Calculated properties

Within HSE06, a substitutional Te impurity at the P site in zinc-blende indium(III) phosphide (space group F-43m) (q = +1) is found to have a nearest-neighbor Te–In distance (4 In atoms) of 2.84 Å and a Te–In bond-stretching stiffness for each of the 4 In atoms closest to Te of 3.9 eV/Å². Within PBEsol, Te on As's site in zinc-blende InAs (space group F-43m) (charge +1) is found to have a nearest-neighbor Te–In distance (4 In atoms) of 2.88 Å.